crystal & symmetry & method & remark & net spin moment [Bohr magnetons per atom] \\
\hline
tetragonal Ba3TaTi2O9 & P4/mmm & GGA-PBE & doubtful & 0.0 \\